Simulation summary

MgZnSe₂ (R3m, No. 160) / GGA-PBEsol / electron effective mass m*: 0.13 m0
Na6SiWO8 (P2), -0.5% biaxial strain in the (100) plane / GGA-PBEsol (remark: doubtful) / electron effective mass m*: 3.27 m0
tetragonal LaOCl (P4/nmm, No. 129), +3% isotropic strain within the (100) plane / LAK / electron effective mass m*: 0.86 m0
Sr₂ZrSnO₆ (P4/m, No. 83), +0.5% isotropic strain within the (110) plane / GGA-PBEsol / electron effective mass m*: 0.44 m0
MgAl₂HfO₆ (I-42m, No. 121) / GGA-PBEsol / electron effective mass m*: 0.68 m0
YLuTa₂O₈ (C2, No. 5) / GGA-PBE (remark: doubtful) / electron effective mass m*: 1.47 m0
MgCd₂ZnO₄ (Pm, No. 6), +0.8% isotropic strain within the (100) plane / PBE+D4 / electron effective mass m*: 0.14 m0
Ga₄Al₄P₇As (P3m1, No. 156) / PBE+D3 / electron effective mass m*: 0.32 m0
GeSi₅N₈ (Pm, No. 6) / AM05 / electron effective mass m*: 0.49 m0
ScInAl2N4 (Pm) / GGA-PBE / electron effective mass m*: 0.29 m0
In₂GaP₃ (P3m1, No. 156), +1% isotropic strain within the (0001) plane / GGA-PBEsol / electron effective mass m*: 0.06 m0
chalcopyrite MgGeAs₂, at the lattice parameters of MgSiAs₂ / GGA-PBEsol / electron effective mass m*: 0.14 m0
Bi5SbSe4Te5 (P3m1) / PBE+D3(BJ) / electron effective mass m*: 0.15 m0
PbSrZr₂O₆ (Amm2, No. 38) / GGA-PBE (remark: doubtful) / electron effective mass m*: 0.93 m0
WMoSe3Te (P3m1), -3.6% biaxial strain in the (0001) plane, other dimensions held / PBE+D3(BJ) / electron effective mass m*: 0.42 m0
Ta₃NbO₁₀ (Pmm2, No. 25), +2% isotropic strain within the (100) plane / GGA-PBE / electron effective mass m*: 0.61 m0
B₂PN, two-dimensional crystal, ε_xx = +1.6%, other strain components zero, x ∥ shortest lattice vector / GFN1-xTB (tight binding) / electron effective mass m*: 0.57 m0
CsAuSe (Cmcm), +1.5% biaxial strain in the (001) plane / r²SCAN / electron effective mass m*: 0.38 m0
PbZn₃SeSTe₂ (Cm, No. 8) / GGA-PBE / electron effective mass m*: 0.29 m0
H2NiSO5 (C2/c) / GGA-PBE (remark: doubtful) / electron effective mass m*: 4.28 m0
Na4SnS4 (P-421c), -1% uniaxial strain along [110] / r²SCAN / electron effective mass m*: 0.36 m0
Al7As4Sb3 (R3m), -0.5% biaxial strain in the (0001) plane / optB88-vdW / electron effective mass m*: 0.09 m0
In₂GaAlO₆ (R3, No. 146), uniaxially strained by +1.2% along [1-100] / GGA-PBE / electron effective mass m*: 0.21 m0
W3MoSe8 (Imm2), -0.5% biaxial strain in the (001) plane / LDA (remark: doubtful) / electron effective mass m*: 0.47 m0
ScGeSe₂I (I-4m2, No. 119) / LDA / electron effective mass m*: 0.20 m0
GeSiC2 (P-4m2), -1.5% biaxial strain in the (001) plane / GGA-PBE / electron effective mass m*: 0.31 m0
Zn5HgTe6 (P3m1) / GGA-PBE / electron effective mass m*: 0.05 m0
GeAl2HfO6 (P4/mmm) / GGA-PBE / electron effective mass m*: 0.43 m0
ScInGa₂O₆ (P-3m1, No. 164) / revTPSS / electron effective mass m*: 0.29 m0
Ba₂ZrTiO₆ (P4/mmm, No. 123), uniaxially strained by +2% along [001] / GGA-PBEsol (remark: doubtful) / electron effective mass m*: 0.67 m0
Ga2TeSe (P-6m2), -2.4% uniaxial strain along [11-20], other dimensions held / PBE+D3(BJ) / electron effective mass m*: 0.08 m0
Ca2F3Cl (R3m), at 2 GPa / GGA-PBE / electron effective mass m*: 0.58 m0